DFT results

formula	space group	case	functional	net magnetization [μB per atom]
RuFeCoGa	P42/mmc	-	v2-sregTM	1.07
FePdP	P4/nmm	-	HSE12s	0.68
CuCdF5	C2/m	-	DFT-r2SCAN	0.26
MnCr4Al	F-43m	-	MGGAC	0.27
Fe2MnPd	Fm-3m	at 10 GPa	vdW-DF-cx	1.81
Pb2MnWO6	C2/m	spin-parallel state	DFT-PBEsol	0.50
ScTiFe2C	P4/mmm	on the lattice of ScMnFe2C	DFT-HSE06	0.87
SrMnSb2	P4/nmm	-	DFT (LDA)	0.00